DFT results

crystal & space group & system & functional & remark & result \\
\hline
reaction 13 Al(CH3CH(CH2)CH3)3(g) + 3 [CuI]3(g) → Cu9Al4(s) + 9 Al(CH3CH(CH2)CH3)2I(g) + 21 CH3C(CH2)CH3(g) + 21/2 H2(g) & - & - & ωB97M-V with measured sublimation enthalpies and rev-vdW-DF2's formation energy of the solid & this method missed its lab check & Δ$_{r}$H(298 K) 4.42 eV \\
(101)-oriented alpha-cristobalite SiO$_{2}$ with 4.9 surface NH$_{2}$ sites per nm² & - & band of the C-C stretch of CH3 bonded to C (mixed with the N-C stretch of CH3 bonded to N; the higher in wavenumber of 2 such; 2 modes per cell) at the reacting site after the step N-H* + Hf(NEtMe)4 → N-Hf(NEtMe)3* + HNEtMe, lateral cell size 1.6 nm² & PBEsol & not checked against measurements; one of several forms of this termination; the product may have lower forms & surface-normal component of the infrared intensity per cell 36 km/mol \\
N vacancy close to the Si$_{3}$N$_{4}$/GaN interface for the two polar orientations of GaN & - & Si$_{3}$N$_{4}$/GaN interface 1, gallium-polar (0001) orientation of the GaN, 1.4 Å into the GaN & r2SCAN & one site in one model; a metastable level in HSE06; the defect moves or rebonds away from this site; the same calculation in HSE06 missed its lab check & ε(0/-1) − E$_{VBM}$, GaN 1.60 eV \\
4H-SiC & P63mc & interstitial F, 4H polytype, charge +1 & HSE06 (partly with r2SCAN force constants) + T-matrix & not checked against measurements; the defect's scattering is probably a little low; a charged defect's resonance can depend on the cell's size; rough, as an atom is too loosely held to be harmonic & lowest phonon resonance frequency (sharp or broad resonance) in the scattering phase shifts 1.7 THz \\
cyclo[CCHCHCHCHCHCHCH]/η2-CuAl(001), Al/Cu termination, axes b < c < a & - & - & rev-vdW-DF2 & - & net QTAIM charge on the adsorbate -1.81 e; work function change upon adsorption at one adsorbate per 1.23 nm² 0.31 eV; harmonic ν$_{max}$ of the adsorbate 3048 1/cm \\
the reaction Rh(acac)(cod)* → Rh(cyclo[CH2CH2CHCHCH2CHCHCH])(acac)* + H* on Rh(211) precovered with 11.2 H per nm² & - & 1.78 nm² cell, acac: acetylacetonate, cod: 1,5-cyclooctadiene & optB88-vdW//rev-vdW-DF2 & the same calculation in rev-vdW-DF2 missed its lab check on clean surfaces' barriers & activation energy from the adsorbed reactant 0.97 eV \\
diffusion of the pair of substitutional Cl and a vacancy on Al sites along the Σ5 (310)[001] symmetric tilt grain boundary in CsCl-type RhAl & - & - & RPBE & not checked against measurements & segregation energy relative to the same defect in bulk RhAl (negative = favourable) -2.21 eV \\
OH-terminated a-Al$_{2}$O$_{3}$ with 3.6 HF/nm² adsorbed (rearranged structure) & - & lateral cell area of 1.11 nm² & r2SCAN+rVV10 & a rebuilt layer, which a real surface needn't reach; one patch of a glass that a learned potential made & ⟨q$_{Bader}$⟩ before modification, surface Al sites taking up 2 added F 2.58 e; mean net atomic charge (Bader) after modification, surface Al with 2 added F neighbours 2.61 e; d$_{bb}$(Al–O), mean over intact back bonds, before modification, surface Al bonded to 2 added F 1.777 Å; average length of the unbroken Al–O back bonds after surface modification, for surface Al atoms with 2 added F attached 1.809 Å \\